Computed values

Compound & Space group & Theory & Lowest optical phonon frequency at Γ (imaginary shown as negative) [cm^-1] \\
\hline
Ga3Sc4N7 & Cm & PET-OMat-S (machine-learned potential) & -64.84 \\
NiTiSi2 & P4/mmm & PET-OMat-S (machine-learned potential) & 83.95 \\